| Compound | Space group | System | measured | Theory | Calculated band gap [eV] |
|---|---|---|---|---|---|
| Al4PAsSb2 | R3m | +3.6% [1-100]/[11-20] shear strain | - | CAM-B3LYP+SOC | 3.54 |
| brookite TiO2 | - | - | band gap = 3.2 eV (brookite, approximate) | HSE06 hybrid DFT | 3.88 |
| antifluorite Mg2Si | - | -2% biaxial strain parallel to (111) | unstrained Mg2Si (cubic, Fm-3m): band gap = 0.77 eV | r2SCAN meta-GGA | 0.31 |
| SiO2 | P-3m1 | - | SiO2 (hexagonal, P3121): band gap = 8.9 eV (direct) | vdW-DF-cx | 6.18 |
| 33R-SiC | R3m | - | band gap = 3.0 eV (33R) | SG4 | 1.79 |
| IrCoAl2 | Fm-3m | on the lattice of IrRhAl2 | - | HISS | 0.00 |
| Sb2S2Te | R-3m | +0.75% biaxial strain parallel to (0001) | - | HSE06+D3(BJ) | 1.12 |
| K2InF5 | P4/mmm | - | - | HSE06 hybrid DFT | 6.77 |
| TiNi2 | Fd-3m | [001] axis strained uniaxially by -1.6% | - | DFT (PBEsol) | 0.00 |
| Cs2RbAlF6 | Fm-3m | - | - | DD-r2SCANH | 12.43 |
| ordered AlP0.5As0.5 | P3m1 | -1.2% biaxial strain parallel to (0001) | - | TASK | 2.76 |
| Se5S3 | P1 | at 6 gigapascals | - | HSE06+D3 | 1.61 |